Calculated properties

We ran r2SCAN with HSE06 band edges on the PdCoO<sub>2</sub>/AlGaAs<sub>2</sub>(001) interface (remark: this method failed a lab check: a barrier's change between two contacts on one III–V crystal; this method failed a lab check: a barrier's change between two nitrides or other such compounds on Si or Ge) and found that its electron barrier is 1.47 eV and its hole barrier is 0.270 eV.
When a CoSi<sub>2</sub>(111)/BaTiF<sub>6</sub>(11-20) stack is calculated with r2SCAN+rVV10 with HSE06 band edges (remark: this method failed a lab check: a barrier's change between two metals on one substrate), the electron barrier is 0.626 eV and the hole barrier is 6.01 eV.
When an Au(111)/rhombohedral Ga<sub>2</sub>O<sub>3</sub>(0001) stack is calculated with r2SCAN+rVV10 with HSE06 band edges (remark: this method failed a lab check: a barrier's change between two metals on one substrate), the electron barrier is 2.21 eV and the hole barrier is 2.42 eV. As measured, Au on Ga2O3 (β) has a Schottky barrier for electrons of 1.71 eV (single crystal, (010) face, 300 K, inhomogeneous barrier, methods disagree, internal photoemission).
We ran r2SCAN+rVV10 with HSE06 band edges on the WSi<sub>2</sub>N<sub>4</sub> monolayer/Cr(110) interface (remark: this method failed a lab check: a barrier's change between two contacts, against spectra) and found that its electron barrier is 0.448 eV and its hole barrier is 2.25 eV.
We ran r2SCAN+rVV10 with HSE06 band edges on P63/mmc AuSn(10-11) on P-3m1 MgCl2(0001) (remark: this method failed a lab check: a barrier's change between two metals on one substrate) and found that its electron barrier is 2.28 eV and its hole barrier is 4.72 eV.
When Fm-3m Pt(100) on Pnma GeSe(100) is calculated with r2SCAN+rVV10 with HSE06 band edges (remark: this method failed a lab check: a barrier's change between two metals on one substrate), the electron barrier is 0.645 eV and the hole barrier is 0.687 eV.
When a RuAl(100)/SrO(100) stack is calculated with r2SCAN+rVV10 with HSE06 band edges (remark: this method failed a lab check: a barrier's change between two metals on one substrate), the electron barrier is 1.67 eV and the hole barrier is 3.11 eV.
When the NiAs/In<sub>2</sub>AsP(110) interface is calculated with r2SCAN with HSE06 band edges (remark: this method failed a lab check: a barrier's change between two contacts on one III–V crystal; this method failed a lab check: a barrier's change between two nitrides or other such compounds on Si or Ge), the electron barrier is -0.125 eV and the hole barrier is 0.875 eV.
When the TiC/GaP(001) interface is calculated with r2SCAN with HSE06 band edges (remark: this method failed a lab check: a barrier's change between two contacts on one III–V crystal; this method failed a lab check: a barrier's change between two nitrides or other such compounds on Si or Ge), the electron barrier is 0.963 eV and the hole barrier is 1.27 eV.
When ZrSi2 on GaP(001) is calculated with r2SCAN with HSE06 band edges (remark: this method failed a lab check: a barrier's change between two contacts on one III–V crystal; this method failed a lab check: a barrier's change between two nitrides or other such compounds on Si or Ge), the electron barrier is 1.13 eV and the hole barrier is 1.10 eV.
When a SrRuO<sub>3</sub>(010)/perovskite CaSnO<sub>3</sub>(010) stack is calculated with r2SCAN+rVV10 with HSE06 band edges (remark: this method failed a lab check: a barrier's change between two metals on one substrate), the electron barrier is 1.40 eV and the hole barrier is 2.81 eV.
We ran r2SCAN+rVV10 with HSE06 band edges on a Ni<sub>3</sub>Sn<sub>4</sub>(100)/CaS(100) stack, coincidence cell 2 (remark: this method failed a lab check: a barrier's change between two metals on one substrate) and found that its electron barrier is 1.20 eV and its hole barrier is 2.19 eV.
When an Au(111)/ScTaO<sub>4</sub>(010) stack is calculated with r2SCAN+rVV10 with HSE06 band edges (remark: this method failed a lab check: a barrier's change between two metals on one substrate), the electron barrier is 2.32 eV and the hole barrier is 3.47 eV.
We ran r2SCAN+rVV10 with HSE06 band edges on the WSe<sub>2</sub> monolayer/HfTe<sub>2</sub> interface (remark: this method failed a lab check: a barrier's change between two contacts, against spectra) and found that its electron barrier is 1.34 eV and its hole barrier is 0.413 eV.
When an Al(100)/Mg<sub>2</sub>PN<sub>3</sub>(100) stack is calculated with r2SCAN+rVV10 with HSE06 band edges (remark: this method failed a lab check: a barrier's change between two metals on one substrate), the electron barrier is 2.59 eV and the hole barrier is 2.56 eV.
We ran r2SCAN+rVV10 with HSE06 band edges on CaWO<sub>4</sub>(001) covered by Ni(001) and found that its electron barrier is 1.42 eV.